Computed values

Within HSE, a Ta dopant on a Si site in zircon-type HfSiO4 (remark: a further charge may be stable; this method missed its lab check) is found to have a most positive stable charge state of 1 e.

Within DD-RSH-CAM, a Ce dopant on a Si site in zircon (ZrSiO4) (remark: the carriers may be the host's own; a charge may not be stable; a further charge may be stable; not checked against measurements) is found to have a most positive stable charge state of 2 e.

A Bi dopant on a Te site in rhombohedral Sb2Te3 (at the 6c position, 3 × Sb at ⟨d⟩ = 3.00 Å) was studied in DD-RSH-CAM (remark: this method missed its lab check), where its most positive stable charge state equals 0.00 e and its lowest stable charge state equals -1 e.

Within HSE, an adatom of F on free-standing monolayer MoS2 (2H) under 2% biaxial tension is found to have a maximum stable charge state of 1 e and a most negative stable charge state of -1 e.

Within DD-RSH-CAM, a Pt dopant on an Al site in ordered In0.75Al0.25As (P-43m) (chemically ordered alloy) (remark: a charge may not be stable) is found to have a most positive stable charge state of 2 e.

Within r2SCAN with HSE06 band edges, a B dopant on an O site in Zn2SnO4 (P4122) (Wyckoff site 8d, coordinated by 2 Zn and 2 Sn at an average distance of 2.11 Å) (remark: a lower state may be missing; a further charge may be stable) is found to have a most positive stable charge state of 5 e and a lowest stable charge state of 2 e.

Bi on Ba's site in rhombohedral BaTiO3 (R3m) was studied in HSE (remark: a further charge may be stable), where its most positive stable charge state equals 1 e and its lowest stable charge state equals 0.00 e.

Within r2SCAN with HSE06 band edges, Sn on P's site in Ga3AlP4 (P-43m) (an ordered alloy) (remark: this method missed its lab check) is found to have a most positive stable charge state of 1 e and a lowest stable charge state of -1 e.

Within HSE, a Mg interstitial in Aurivillius-phase SrBi2Ta2O9 (Cmc21) (remark: a further charge may be stable; a lower state may be missing; this method missed its lab check) is found to have a most positive stable charge state of 2 e and a lowest stable charge state of 0.00 e.

A Ge dopant on a P site in ordered In0.5Al0.5P (P-4m2) was studied in DD-RSH-CAM (remark: this method missed its lab check), where its most positive stable charge state equals 1 e and its lowest stable charge state equals -1 e.

Hf on Zn's site in Zn4SeS3 (P-43m) (an ordered alloy) was studied in HSE, where its most positive stable charge state equals 2 e and its lowest stable charge state equals 0.00 e.

A Ca dopant on a Bi site in rhombohedral Bi2Te3 was studied in HSE (remark: this method missed its lab check), where its most positive stable charge state equals 0.00 e and its lowest stable charge state equals -1 e.